Simulation summary

zirconium disulfide, sheet, two stacked monolayers, same orientation, sulfur above deeper-lying sulfur
functional: SevenNet-0+D3(BJ) (machine-learned potential)
bilayer binding energy: 0.397 J m-2

zinc-blende SiGe (F-43m), 1 + 1 superlattice
functional: GFN1-xTB (tight binding)
mean atomic volume: 23 Å3/atom

Hf<sub>5</sub>Ti<sub>5</sub>Nb<sub>2</sub> (Pm), 1/1 superlattice
functional: PBEsol
remark: doubtful: it includes the strain energy of another functional's geometry
E<sub>form</sub>: 0.1 eV atom⁻¹

InGaS<sub>2</sub>, sheet
functional: rev-vdW-DF2
remark: doubtful
ionization energy: 6.7 eV